At the TASK level, CaSrSi (space group P4_2/mmc) shows a hole eff. mass (directional harmonic avg.) of 0.782 m_e.
At the rMS-RPBEl level, SrMg3SnN4 (space group Cm) (remark: doubtful) shows a hole eff. mass (directional harmonic avg.) of 1.172 m_e.
At the GGA-PBEsol level, Ag2GeS3 (space group Cc) (remark: doubtful: the gap is so narrow that the bands may be inverted) shows a hole eff. mass (directional harmonic avg.) of 0.224 m_e.
According to mBEEF, ZnNaRbSe2 (space group I-4m2) has a hole eff. mass (directional harmonic avg.) of 1.301 m_e.
At the TASK level, SrSiO3 (space group P2_12_12_1) (remark: doubtful) shows a hole eff. mass (directional harmonic avg.) of 4.605 m_e.
At the r²SCAN level, K3FrF4 (space group Cmmm) (remark: doubtful) shows a hole eff. mass (directional harmonic avg.) of 2.668 m_e.
At the GGA-PBEsol level, Ni2Ti2GeSi (space group R3m) shows a hole eff. mass (directional harmonic avg.) of 1.028 m_e, a Voigt–Reuss–Hill shear modulus of 96.01 GPa, an aggregate Young's modulus Y (VRH) of 241.5 GPa, an elastic modulus C11 of 299.1 GPa and an elastic modulus C12 of 103.2 GPa.
At the r²SCAN level, NaYSeTe (space group I212121) (remark: doubtful: it relaxed to a cell whose proportions differ from the given one's by over 8%) shows a hole eff. mass (directional harmonic avg.) of 0.983 m_e.
At the r²SCAN level, SiSe2O6 (space group P2_1/c) (remark: doubtful) shows a hole eff. mass (directional harmonic avg.) of 3.145 m_e.
According to GGA-PBEsol, InCu2BSe4 (space group I-4) has a hole eff. mass (directional harmonic avg.) of 0.188 m_e, a Voigt–Reuss–Hill shear modulus of 31.51 GPa, an aggregate Young's modulus Y (VRH) of 83.32 GPa, an elastic modulus C11 of 105.2 GPa, an elastic modulus C12 of 61.34 GPa and an elastic modulus C13 of 65.25 GPa.
At the r²SCAN level, YTeF (space group P6_3mc) shows a hole eff. mass (directional harmonic avg.) of 0.658 m_e.
According to TM, AlLaF6 (space group Fm-3m) (remark: doubtful) has a hole eff. mass (directional harmonic avg.) of 5.561 m_e.
According to TASK, RbPtO6Cl (space group P312) (remark: doubtful) has a hole eff. mass (directional harmonic avg.) of 6.984 m_e.
At the r²SCAN level, Hg2CdMg2Te5 (space group R3m) shows a hole eff. mass (directional harmonic avg.) of 0.156 m_e.
According to LDA, LaSeO3Cl (space group P2_1/m) (remark: doubtful) has a hole eff. mass (directional harmonic avg.) of 2.720 m_e.
According to mTASK, CdMgH2O2F2 (space group Pm) (remark: doubtful) has a hole eff. mass (directional harmonic avg.) of 2.111 m_e.
According to r²SCAN, Bi2Mg2Ba2O (space group P6_3/mmc) has a hole eff. mass (directional harmonic avg.) of 0.185 m_e.
At the r²SCAN level, Zn4SSeTe2 (space group R3m) shows a hole eff. mass (directional harmonic avg.) of 0.280 m_e.
At the GAM level, Ca2OPo (space group P4/nmm) (remark: doubtful) shows a hole eff. mass (directional harmonic avg.) of 0.358 m_e.
At the r²SCAN+rVV10 level, ZnGeTe2 (space group P3m1) shows a hole eff. mass (directional harmonic avg.) of 0.448 m_e.
According to r²SCAN, In4Si3GeO14 (space group Pm) (remark: doubtful) has a hole eff. mass (directional harmonic avg.) of 4.007 m_e.
According to OFR2, Sr4Se3S (space group Pm-3m) has a hole eff. mass (directional harmonic avg.) of 0.469 m_e and an E_mix (ref. SrS and SrSe, both Fm-3m) of 9.898 meV per atom.
According to HSEsol, Cs3FrI4 (space group Cmmm) (remark: doubtful) has a hole eff. mass (directional harmonic avg.) of 1.134 m_e.
According to rev-vdW-DF2, ThCaI4Br2 (space group C2) (remark: doubtful) has a hole eff. mass (directional harmonic avg.) of 1.323 m_e.
At the r²SCAN level, ScAgFr2Br2Cl4 (space group I4/mmm) shows a hole eff. mass (directional harmonic avg.) of 0.806 m_e.
At the MS-B86bl level, MgSrS2O8 (space group P-3m1) (remark: doubtful) shows a hole eff. mass (directional harmonic avg.) of 2.531 m_e.
At the LDA level, SnCaBa2Te4 (space group P2/m) (remark: doubtful) shows a hole eff. mass (directional harmonic avg.) of 0.590 m_e.
According to optB86b-vdW, Pt2HfSe5Te (space group Cm) has a hole eff. mass (directional harmonic avg.) of 0.696 m_e.
According to mTASK, ZnSrBaB2O6 (space group Cm) has a hole eff. mass (directional harmonic avg.) of 1.286 m_e.
According to GGA-PBEsol, Mg4TeO3 (space group P6_3mc) has a hole eff. mass (directional harmonic avg.) of 1.003 m_e, an elastic modulus C11 of 74.84 GPa, an elastic modulus C12 of 74.62 GPa, an elastic modulus C13 of 54.88 GPa, an elastic modulus C33 of 175.2 GPa and an elastic modulus C44 of 24.04 GPa.
According to mBEEF, ZrLa2MgO6 (space group R3) (remark: doubtful) has a hole eff. mass (directional harmonic avg.) of 1.342 m_e.
According to r²SCAN+SOC, Ti2Ru3Sb2 (space group R3m) has a hole eff. mass (directional harmonic avg.) of 0.464 m_e.